DFT results

triclinic K4PtP2S8 in P-1 by EV93 (remark: doubtful) → hole mass (harmonic mean over directions) 4.773 m_e
monoclinic CaPb2Br5Cl in Cm by rVV10 (remark: doubtful) → hole mass (harmonic mean over directions) 2.760 m_e
monoclinic Cs2Mg2CuAgSe4 in C2/m by r²SCAN (remark: doubtful) → hole mass (harmonic mean over directions) 1.108 m_e
tetragonal AgBSe2 in I-42d by MS-PBEl (remark: doubtful) → hole mass (harmonic mean over directions) 0.656 m_e
YTi2TaO8 in I-4m2 by PBEsol → hole mass (harmonic mean over directions) 4.199 m_e, shear modulus (Hill average) 62.30 GPa, Young's modulus (Hill average) 169.0 GPa, elastic constant C11 338.2 GPa, elastic constant C12 94.91 GPa
tetragonal ordered NaAl0.5Ga0.5Te2 in I-42m by PBEsol → hole mass (harmonic mean over directions) 0.461 m_e, shear modulus (Hill average) 9.82 GPa, Young's modulus (Hill average) 26.12 GPa, elastic constant C11 30.79 GPa, elastic constant C12 27.16 GPa
TlCu2InCl6 in R-3 by vdW-DF-cx (remark: doubtful) → hole mass (harmonic mean over directions) 5.398 m_e
trigonal BaMgPH in P3m1 by optB88-vdW → hole mass (harmonic mean over directions) 0.588 m_e